Computed values

An added B atom (bonded to 1 O at 1.37 Å and 4 Mo at 2.17 to 2.58 Å; 1.2 Å outside the electrode's outer plane) at interstitial B (1.2 Å outside the electrode's outer plane) in a stack of metal-insulator-metal stack (amorphous Al2O3, Mo(110) electrodes, O excess of 6.2 atoms/nm²) was studied in r2SCAN ΔSCF (remark: atoms' shifts narrowly missed their lab check; one small model of the interface; the stack has a lower, rebuilt form; includes a wider rearrangement of the stack; atoms move off their sites; the oxide's binding energies are probably too high), where its B 1s XPS peak position in binding energy (EF = 0, calibrated to one measured peak) equals 188.49 eV.
A B atom (in BCl2; bonded to 2 Cl, and to Ge of the surface) of reacted BCl3 (split into BCl2 (on Ge) and Cl (on Si)) on bare Si0.5Ge0.5(100) in the p(2×2) buckled-dimer reconstruction (0.82 nm⁻² coverage) was studied in HSE06 ΔSCF on r2SCAN+rVV10 geometries (remark: its lab check passed, but had no case like this; one random arrangement of the alloy; other products may be lower; less sure, as electrons probably drifted into a level that the hole pulls down), where its BE(B 1s) relative to E_vac of the surface prior to adsorption (single-line experimental calibration) equals 196.26 eV.
Within r2SCAN ΔSCF on r2SCAN+rVV10 geometries, a B atom (bonded to 3 Cl, and to O of the surface) of intact adsorbed BCl3 on amorphous HfO2 surface at a coverage of 6.7 F atoms per nm² (0.84 nm⁻² coverage) (remark: its lab check passed, but had no case like this; one small patch, and a learned potential made the glass; the surface is metastable, as it has a lower form) is found to have a BE(B 1s) relative to E_vac of the surface prior to adsorption (single-line experimental calibration) of 198.56 eV.
A B atom (bonded to 3 H, and to Si and 2 Ni of the surface) of intact adsorbed BH3 on clean NiSi(010) (Pnma setting, b the shortest axis) (0.89 nm⁻² coverage) was studied in PBEsol ΔSCF on r2SCAN+rVV10 geometries (remark: its lab check passed, but had no case like this; the thin slab distorts; the surface is metastable, as it has a lower form), where its BE(B 1s) relative to the Fermi edge with single-line experimental calibration equals 188.94 eV.